- gaseous Ti(OMe)4(OMe2)⁺, doublet, cation of: (dimethyl ether)tetramethoxotitanium: ωB97X-D3(BJ) distance from the Ti centre to the nearest ligand O atom 1.756 angstrom, largest Ti–O separation between centre and ligand 2.167 angstrom, minimum bond angle θ(O–Ti–O) 83 degrees, maximum bond angle θ(O-Ti-O) 177 degrees
- gaseous Ti(OtBu)4, name: tetrakis(tert-butoxo)titanium: ωB97X-D3(BJ) distance from the Ti centre to the nearest ligand O atom 1.794 angstrom, largest Ti–O separation between centre and ligand 1.805 angstrom, minimum bond angle θ(O–Ti–O) 108 degrees, maximum bond angle θ(O-Ti-O) 111 degrees
- single-layer TiOCl2 with the NbOI2-type structure, uniform polarization switching, lattice not relaxed, at the highest-energy point of the path: r2SCAN+rVV10 (remark: not checked against measurements) min. Ti-O bond length (Ti CN 6) 1.68 angstrom, distance from 6-coordinate Ti to its farthest O neighbor 2.06 angstrom, min. Ti-Cl bond length (Ti CN 6) 2.42 angstrom, distance from 6-coordinate Ti to its farthest Cl neighbor 2.43 angstrom